formula & system & functional & IAO net charge q(Y) [e] & IAO charge on the citrate ligand [e] & average IAO charge per water ligand [e] & q$_{IAO}$(most positive H) [e] \\
\hline
aqueous [Y(C6H4O7)(H2O)5]⁻ & dodecahedral, singlet, ligand bound by 1 alcohol O and 2 carboxyl O; ligand, in any protonation state: citrate & ωB97M-V/SMD//B3LYP-D4 with no outer waters & 1.36 & -3.05 & 0.14 & 0.430 \\